Simulation summary

crystal; space group; case; theory; remark; result
an extra Ru atom in borophosphosilicate glass with three B and two P to 14 Si; -; charge 0, mean over cells; r²SCAN; "not checked against measurements; the glass is a bond-switching model"; barrier to migrate 10 Å from its lowest site 1.84 eV
Al(CH3)ClF adsorbed on Al-terminated Al3Ti(110); -; -; rev-vdW-DF2; this method missed its lab check; "adsorption energy (negative if bound) -1.80 eV; formation energy (against Al(s), CH4(g), HCl(g), HF(g) and H2(g)) -3.60 eV"
cobalt monoaluminide; Pm-3m; freestanding 2.96 nm thick membrane with (100) surface orientation, made, 21 atomic layers, both faces Al-terminated; PBEsol; not checked against measurements; "excess energy over the bulk crystal (0 K, surplus atoms referred to Al metal) 0.071 eV/atom; excess energy per nominal surface area (0 K, surplus atoms referred to Al metal) 1.51 J/m²"
germanium-I; -; Cu(Ge) center, net spin 1 μB at charge -2 and 0 μB at charge -3; DD-r²SCAN; such values missed their lab check; "vertical emission energy if radiative (electron capture at charge -2) 0.05 eV; vertical photoionization energy (electron release from charge -3) 0.18 eV; vertical emission energy if radiative (hole capture at charge -3) 0.52 eV; vertical photoionization energy (hole release from charge -2) 0.65 eV"
dissociation of Ir(CH3CH(CH2)CH3)(CO)3* into Ir(CO)3* and CH3CH(CH2)CH3* on Al/Ir-terminated IrAl(110); -; -; r²SCAN+rVV10//rev-vdW-DF2; "the same calculation in rev-vdW-DF2 missed its lab check; a lower path, on which other bonds change too, may exist"; activation barrier from the adsorbed reactant 1.48 eV
the gas-phase dissociation PH2(OMe)⁺ → PH(OMe)⁺ + H; -; -; ωB97M-V//ωB97X-D3(BJ); not checked against measurements; dissociation energy at 0 K 2.17 eV
InGaZnO4 (R3m) with Y on 25% of the Ga sites (3.1×10²¹ cm⁻³); -; crystal with Ga and Zn in separate layers, periodic array of neutral dopants, at the undoped r2SCAN lattice, no spin-orbit coupling; r²SCAN; not checked against measurements; "shift of the valence band edge on doping (aligned at the host's cores) 0.017 eV; spectral weight kept by the valence band edge 94 %; share of the valence band edge on Y 0.7 %; shift of the conduction band edge on doping (aligned at the host's cores) 0.198 eV; spectral weight kept by the conduction band edge 88 %; share of the conduction band edge on Y 2.8 %"
silicon (100) surface in the 2×1 reconstruction with one hydrogen atom at each end of every dimer; -; "etch step (*Si)SiBr3 + HBr(g) → *SiH + SiBr4(g) (HBr breaking the last Si-Si back bond; once the site has reacted with 2 HBr), 1.18 nm² cell"; RPBE//r²SCAN+rVV10; "r2SCAN+rVV10 missed its lab check on barriers; a lower path may exist"; "activation barrier (from the adsorbed state) 2.09 eV; transition-state energy (relative to the separated reactants) 2.17 eV; overall barrier (largest rise from any state to a later one, desorption included) 2.17 eV"
ferroelectric orthorhombic hafnium(IV) oxide; -; Si(Hf) center; r²SCAN; this charge state isn't settled; "Bader charge of the Si atom (defect charge +4) 3.31 e; Bader charge of the Si atom (defect charge +2) 3.30 e; Bader charge of the Si atom (defect charge +1) 3.30 e"
adsorbed CH2CHC on Al/Sc-terminated Al3Sc(111); -; -; rev-vdW-DF2; -; "shortest bond from adsorbate C to surface Al 1.98 Å; shortest bond from adsorbate C to surface Sc 2.29 Å; longest C-C bond length within the adsorbate 1.47 Å; longest C-H bond length within the adsorbate 1.11 Å"
wurtzite aluminium nitride; -; Va(Al)–Zr(Al) complex, in its lowest form at each charge; HSE06; not checked against measurements; "relaxation volume (charge -1, Fermi level at the valence band top) 10.2 Å³; relaxation volume (charge -1, Fermi level at the conduction band bottom) 3.2 Å³; slope of the formation energy with tensile biaxial strain in the (001) plane (charge -1, Fermi level at the valence band top) -491 meV/%; slope of the formation energy with tensile strain under uniaxial stress along [100] (charge -1, Fermi level at the valence band top, minimum over orientations) -182 meV/%; slope of the formation energy with tensile strain under uniaxial stress along [100] (charge -1, Fermi level at the valence band top, maximum over orientations) -165 meV/%"
gas-phase reaction SiBr(OMe)3 → Si(OMe)3 + Br; -; -; PBE0-D3(BJ); -; "Si-Br distance to the leaving ligand in the reactant 2.230 Å; total Wiberg-Mayer bond order to the leaving ligand 0.84; relaxed force constant of the bond that breaks 208 N/m; Bader charge on the leaving ligand in the reactant -0.73 e; electronic dissociation energy to unrelaxed fragments 443 kJ/mol"
W at a (10-11)[1-210] STGB in hcp Ru; -; substituting for Ru, 1.52 solute atoms per nm²; PBEsol + Landauer transport; "the same calculation in r2SCAN missed its lab check on pure metals' clean boundaries; may not be converged"; "specific resistance added to the clean boundary's 0.040 fΩ m²; specific resistance 0.324 fΩ m²; mean electron reflection probability 34.4 %; Landauer conductance per area 1.061 ×10¹⁵ S/m²"
the reaction Al(N(CH3)2)2Br* → Al(N(CH3)2)2* + Br* on Al-terminated Al3Ta(110); -; -; RPBE//rev-vdW-DF2; this method puts whole depositions too far uphill; reaction energy (each species adsorbed separately) 0.32 eV
α-aluminum(III) oxide; -; P(O) center, neutral, 1 unpaired electron, 1e20 defects/cm³, averaged over directions; PBEsol (partly with r²SCAN force constants) + T-matrix and Boltzmann transport; "the same calculation in r2SCAN missed its lab check; leaves out scattering by the defect's spin or reorientation"; "reduction of the lattice thermal conductivity at 300 K 25 %; added thermal resistivity at 300 K 9.0 m K/kW"
polar orthorhombic (Pca21) ZrO2 with Sc on 12.5% of the cation sites and compensating vacancies on 3.12% of the O sites; -; stress-free, one quasi-random Zr28Sc4O62 cell, single domain, axis 1 the long one and 3 along the polarization as counted from fluorite; r²SCAN; "not checked against measurements; the polar phase is strongly distorted"; "piezoelectric constant e31 0.11 C/m²; piezoelectric constant e32 -1.56 C/m²; piezoelectric constant e15 -0.01 C/m²; piezoelectric constant e24 0.78 C/m²"
amorphous In-Zn mixed oxide with a molar In-to-Zn ratio of 1:1; -; mean spectrum of 8 random O atoms, defect-free, quenched sample 3, 1 eV broadening, energy scale calibrated to ZnO's measured peak; LAK with a full core hole on r²SCAN geometries; "not checked against measurements; a learned potential made the glass"; "peak cross-section of the O K-edge absorption (1st of 2 peaks) 0.96 Mb; peak cross-section of the O K-edge absorption (2nd of 2 peaks) 0.79 Mb"
TiSi2; Cmcm; Ti-Si divacancy; PBEsol; "the same calculation in r2SCAN missed its lab check on diffusion in compounds; a lower path may exist"; "migration barrier (along a) 2.16 eV; activation energy of diffusion, formation plus migration (along a, stoichiometric crystal at 300 °C) 4.36 eV; migration barrier (along b) 3.07 eV; activation energy of diffusion, formation plus migration (along b, stoichiometric crystal at 300 °C) 5.27 eV; migration barrier (along c) 2.17 eV; activation energy of diffusion, formation plus migration (along c, stoichiometric crystal at 300 °C) 4.37 eV"
the gas-phase dissociation MoO2S → MoOS + O; -; -; CCSD(T)//ωB97X-D3(BJ); "not checked against measurements; some of this molecule's thresholds have a large triples correction"; bond dissociation energy at 0 K 5.93 eV
polar orthorhombic (Pca21) HfO2 with Lu on 6.25% of the cation sites and Ta on 6.25% of the cation sites; -; stress-free, one quasi-random Hf28Lu2Ta2O64 cell; r²SCAN; not checked against measurements; calculated band gap (counting any defect levels) 4.23 eV
gas-phase formation of Ti(HCOO)I3 and HI from TiI4 and HCOOH by protonolysis; -; -; ωB97M-V//ωB97X-D3(BJ); -; "Eckart tunneling factor at the highest transition state (100 °C) 1; Eckart tunneling factor at the highest transition state (200 °C) 1; Eckart tunneling factor at the highest transition state (300 °C) 1; Eckart tunneling factor at the highest transition state (400 °C) 1"
formation of the CrOCl⁺/Cl⁻ ion pair in electron collisions with free CrOCl2 molecules; -; -; PBE0-D3(BJ)//ωB97X-D3(BJ); "not checked against measurements; a ground state's spin is unsure"; thermochemical threshold energy at 0 K 9.34 eV
a 3-atom Ir cluster on bare TiC(100); -; lowest form found, unreacted with the surface; r²SCAN+rVV10; this method missed its lab check; "binding energy per atom against isolated adatoms (positive if bound) 0.87 eV; energy to detach one atom as an isolated adatom 1.56 eV; energy per atom relative to the bulk metal 1.63 eV; binding energy per atom against free atoms (positive if bound) 5.95 eV"
amorphous multicomponent oxide with In, Ga and Zn cations in a mole ratio of 2:1:3; -; "O atom (bonded to 2 In and 2 Zn; 3.02 Å from the defect) at an O vacancy holding one H (charge +1; as H on metal; the missing O was bonded to 2 In and 2 Zn; nearest metals In at 1.9 Å, Zn at 1.9 Å, In at 2.4 Å, Zn at 2.4 Å and Zn at 3.7 Å)"; r²SCAN; "not checked against measurements; a learned potential made the glass; without the cell's charged background, about 0.2 eV higher per unit of positive charge; with the core hole its sign may differ"; "initial-state O 1s binding-energy shift (relative to its element's mean in the defect-free film) -0.30 eV; initial-state O 1s binding-energy shift (relative to the same atom without the defect) -0.19 eV"
Zr5InPb3; P63/mcm; r2SCAN structure; PBEsol + Boltzmann transport with a constant mean free path; not checked against measurements; "transverse orbital magnetoresistance Δρ/ρ (averaged over three axes, with field times mean free path at 100 T nm) 4.7 %; transverse orbital magnetoresistance Δρ/ρ (averaged over three axes, with field times mean free path at 1000 T nm) 79 %; longitudinal orbital magnetoresistance Δρ/ρ (averaged over three axes, with field times mean free path at 100 T nm) 2.2 %; longitudinal orbital magnetoresistance Δρ/ρ (averaged over three axes, with field times mean free path at 1000 T nm) 26 %"
amorphous In-Ga oxide (In:Ga = 1:1); -; "In atom (with a share of the trapped electrons; neighbours O at 2.08, 2.14 and 2.16 Å; nearest metal In at 2.73 Å; 2.53 Å from the defect) at interstitial H (charge -1; as a hydroxyl; nearest metals Ga at 2.3 Å, In at 2.5 Å, In at 2.8 Å, In at 3.1 Å and In at 3.4 Å)"; LAK ΔSCF on r²SCAN geometries; "not checked against measurements; a learned potential made the glass; metals trap two of the electrons, and in HSE06 such forms are almost never as stable as charge +1; includes a lasting rearrangement of the glass; without the cell's charged background, about 0.2 eV higher per unit of positive charge"; core-level In 3d binding-energy shift (relative to its element's mean in the defect-free film) -0.83 eV
a free-standing (100) film of 2 cation layers cut from brookite (Pbca) TiO2; -; indexed on a 9.2 × 5.4 × 5.1 Å cell, bare; r²SCAN+rVV10; "not checked against measurements; the film left that phase as it relaxed, and what it became depends on the search"; spacing between cation layers 1 and 2 (counted from the surface, mean of both faces) 1.946 Å
reaction SiCl* → Cl* + Si* on Si-terminated tetragonal MoSi2(112) precovered with 4.8 Si per nm²; -; 1.24 nm² cell; rev-vdW-DF2; "this method missed its lab check on clean surfaces' barriers; the barrier may be far too high, as the path may not begin at the reactant's lowest pose; the surface itself rearranges; a lower path, on which other bonds change too, may exist; the clean surface's value is doubtful"; energy of the transition state less that on the clean surface, both relative to the gas 0.25 eV
H-covered Si(110); -; neutral As atom on Si's site, 1.25 nm² cell; r²SCAN+rVV10; -; "mean length of the As atom's bonds to the host (in the top atomic layer) 2.41 Å; mean length of the As atom's bonds to the host (in the second atomic layer) 2.42 Å; mean length of the As atom's bonds to the host (in the third atomic layer) 2.43 Å; mean length of the As atom's bonds to the host (in the fourth atomic layer) 2.43 Å; mean length of the As atom's bonds to the host (in the sixth atomic layer) 2.43 Å; mean length of the As atom's bonds to the host (in the top atomic layer, without that site's H) 2.39 Å"
hexagonal close-packed osmium; -; r2SCAN structure; HSE06 + Boltzmann transport with a constant mean free path; not checked against measurements; "transverse orbital magnetoresistance Δρ/ρ (averaged over three axes, with field times mean free path at 100 T nm) 0.29 %; transverse orbital magnetoresistance Δρ/ρ (averaged over three axes, with field times mean free path at 1000 T nm) 11 %; longitudinal orbital magnetoresistance Δρ/ρ (averaged over three axes, with field times mean free path at 100 T nm) 0.076 %; longitudinal orbital magnetoresistance Δρ/ρ (averaged over three axes, with field times mean free path at 1000 T nm) 2.4 %"
otherwise H-covered 4H-SiC(11-20); -; "band of the Si-H stretch of SiH bonded to three C (the higher in wavenumber of 2 such; 2 modes per cell) at the reacting site after the step SiH4(g) → SiH3* + H* (at two bonded surface atoms (bare Si and bare C)), 1.1 nm² cell"; r²SCAN+rVV10; the product may have lower forms; "harmonic wavenumber (intensity-weighted mean) 2226 cm-1; anharmonic wavenumber (Morse estimate) 2150 cm-1; harmonic wavenumber with D in place of H 1599 cm-1"
amorphous multicomponent oxide with In, Ga and Zn cations in a mole ratio of 10:1:1; -; "In atom (bonded to 5 O and 1 H; to 6 O without the defect; 2.12 Å from the defect) at an O vacancy holding one H (charge -1; as H on metal; the missing O was bonded to 4 In; nearest metals In at 1.7 Å, In at 1.9 Å, In at 2.2 Å, In at 3.1 Å and In at 3.7 Å)"; HSE06 on r²SCAN geometries; "such values missed their lab check, which had only other elements; a learned potential made the glass; it may ionize in a larger cell; metals trap two of the electrons, and in HSE06 such forms are almost never as stable as charge +1"; quadrupole coupling C_Q of ¹¹⁵In -164 MHz